First-principles data

We ran HSE06 ΔSCF on r2SCAN geometries on an O atom (of a hydroxyl; neighbours In at 2.08 Å (which has 6 O), In at 2.17 Å (6 O), In at 2.18 Å (6 O); H at 1.058 Å; 1.06 Å from the defect) at interstitial H (charge -1; as a hydroxyl; nearest metals Ga at 2.5 Å, Ga at 2.5 Å, In at 2.5 Å, In at 2.6 Å and In at 2.7 Å) in amorphous In-Ga oxide (In:Ga = 3:1) (remark: a learned potential made the glass; metals trap two of the electrons, and in HSE06 such forms are almost never as stable as charge +1; without the cell's charged background, about 0.2 eV higher per unit of positive charge) and found that its core-level O 1s binding-energy shift (relative to its element's mean in the defect-free film) is 0.77 eV.

When an O atom (bonded to 2 Si at 1.63 to 1.64 Å with an angle of 132°; 6.9 Å from the defect's centre; 6.0 Å into the amorphous SiO2 from the interface) at interstitial H (charge -1; 3.0 Å into the amorphous SiO2 from the interface) in a stack of amorphous HfO2 on amorphous SiO2 is calculated with PBEsol ΔSCF on HSE06 geometries (remark: atoms' shifts narrowly missed their lab check; one small model of the interface; includes a wider rearrangement of the stack; includes this model's interface dipole), the core-level O 1s binding-energy shift (relative to the mean line inside the amorphous HfO2 without the defect) is 1.57 eV, the initial-state part of the O 1s shift (relative to the mean line inside the amorphous HfO2 without the defect) is 0.05 eV and the final-state (screening) part of the O 1s shift (relative to the mean line inside the amorphous HfO2 without the defect) is 1.52 eV.